Calculated properties

At the r2SCAN level, BaAlBO4 in Cm shows a ν of the strongest IR band of 911 cm^-1, a highest infrared intensity among the vibrational modes of 1305 km/mol, a total infrared intensity of 5610 km/mol and a max. polar LO freq. of 1058 cm^-1.

At the r²SCAN+U and HSE06 level, pyrochlore Tm2V2O7 shows a ν of the strongest IR band of 367 cm^-1, a highest infrared intensity among the vibrational modes of 6205 km/mol, a total infrared intensity of 18736 km/mol and a max. polar LO freq. of 747 cm^-1.

According to r²SCAN+rVV10 and r²SCAN, Sr2OTe in P4/nmm has a ν of the strongest IR band of 285 cm^-1, a highest infrared intensity among the vibrational modes of 1012 km/mol, a total infrared intensity of 1954 km/mol and a max. polar LO freq. of 471 cm^-1.

According to r²SCAN+rVV10 and r²SCAN, Ag2InAlSe4 in I-4 has a ν of the strongest IR band of 353 cm^-1, a highest infrared intensity among the vibrational modes of 652 km/mol, a total infrared intensity of 1585 km/mol and a max. polar LO freq. of 369 cm^-1.

At the r2SCAN level, Pb3Zr2TiO9 in Cm shows a ν of the strongest IR band of 215 cm^-1, a highest infrared intensity among the vibrational modes of 2651 km/mol, a total infrared intensity of 21773 km/mol and a max. polar LO freq. of 777 cm^-1.

At the r2SCAN level, CaSi7N10 in Pc shows a ν of the strongest IR band of 945 cm^-1, a highest infrared intensity among the vibrational modes of 2963 km/mol, a total infrared intensity of 22281 km/mol and a max. polar LO freq. of 1208 cm^-1.

According to r²SCAN+rVV10 and r²SCAN, Sr2Mg2As3 in C2/m has a ν of the strongest IR band of 256 cm^-1, a highest infrared intensity among the vibrational modes of 405 km/mol, a total infrared intensity of 1967 km/mol and a max. polar LO freq. of 316 cm^-1.

According to r2SCAN, K2SrV4O12 in P4/nbm has a ν of the strongest IR band of 819 cm^-1, a highest infrared intensity among the vibrational modes of 8237 km/mol, a total infrared intensity of 14027 km/mol and a max. polar LO freq. of 1023 cm^-1.

According to r2SCAN, MgZr(BO3)2 in R-3 has a ν of the strongest IR band of 1215 cm^-1, a highest infrared intensity among the vibrational modes of 5765 km/mol, a total infrared intensity of 10394 km/mol and a max. polar LO freq. of 1396 cm^-1.

According to r²SCAN and HSE06, Ag2SnF8 in C2/m has a ν of the strongest IR band of 533 cm^-1, a highest infrared intensity among the vibrational modes of 598 km/mol, a total infrared intensity of 2640 km/mol and a max. polar LO freq. of 615 cm^-1.

According to r2SCAN, TmP5 in P21/m has a ν of the strongest IR band of 481 cm^-1, a highest infrared intensity among the vibrational modes of 171 km/mol, a total infrared intensity of 627 km/mol and a max. polar LO freq. of 487 cm^-1.

According to r²SCAN+rVV10 and r²SCAN, Au2In2Se3S in C2 has a ν of the strongest IR band of 307 cm^-1, a highest infrared intensity among the vibrational modes of 234 km/mol, a total infrared intensity of 1223 km/mol and a max. polar LO freq. of 343 cm^-1.